With DD-PBE0 on HSE06 geometries, we obtain for the Zn_Si-Zn_Si complex in diamond cubic silicon (Fd-3m) (charge 0, spin 1, about D3d symmetry, nucleus: Si with 3 Si at 2.34 to 2.36 Å and 1 Zn at 2.38 Å, with the most spin, mean of 6 alike) (remark: the ground state is unsure; probably depends on the cell's size; the isotropic part lacks core polarization) a ²⁹Si isotropic hyperfine coupling constant of -13.8 MHz and a ²⁹Si anisotropic hyperfine parameter b (with A∥ = a + 2b) of -6.86 MHz.